We ran rMS-RPBEl on Sc2Mn2CoAl (space group C2/m) and found that its computed band gap is 0.00 eV.